* TiSSe, 2D sheet, +1.2% uniaxial strain in its plane, at right angles to a shortest lattice vector: revPBE strain energy 1.044 meV per atom, uniaxial membrane stress (negative in compression) 0.776 N/m
* PbB2CGe (#46), at 9 GPa: PW91 density of states within about 0.2 eV of the Fermi energy 0.156 states/eV per atom
* HfWMo2N4 (#10), at 6 GPa: revPBE V/N 10.5 Å³/atom
* SrVP2 (#139): PET-OMat-S (machine-learned potential) bulk elastic modulus 73 GPa
* L10 AuAg (P4/mmm): DFT (PBE) lattice constant a 2.910 Å, unit-cell parameter c 4.212 Å, density ρ 14.20 g cm⁻³, average nearest-neighbour interatomic distance 2.910 Å, d_min(Ag–first shell) 2.910 Å, first-shell Ag bond distance (max.) 2.944 Å
* Pb2Si3C3Sn2 (#160): rev-vdW-DF2 lattice constant a 3.250 Å, unit-cell parameter c 62.64 Å, density ρ 6.712 g cm⁻³, average nearest-neighbour interatomic distance 2.154 Å
* CoCuPt (P63/mmc): DFT (PBE) computed electronic band gap 0.00 eV
* Ge2Si (#44), at 8 GPa: DFT-LDA (remark: without LO-TO splitting) top zone-centre optical mode 449 cm^-1